Computed values

We ran DFT-r2SCAN on an In atom (bonded to 5 O; 3.58 Å from the defect) at an O vacancy holding one H (charge -1; as H on metal; the missing O was bonded to 1 In and 2 Ga; nearest metals Ga at 1.9 Å, In at 2.5 Å, Ga at 2.7 Å, In at 3.0 Å and In at 3.6 Å) in amorphous mixed oxide of indium, gallium and zinc in the atomic proportions 1:2:1 (remark: not checked against measurements; a learned potential made the glass; metals trap two of the electrons, and in HSE06 such forms are almost never as stable as charge +1; includes a lasting rearrangement of the glass; without the cell's charged background, about 0.2 eV higher per unit of positive charge; with the core hole its sign may differ) and found that its initial-state indium 1s core-electron binding energy minus its mean value in the film without defects is 0.54 eV and its In 1s binding energy shift in the initial-state approximation, relative to the same atom without the defect is 0.25 eV.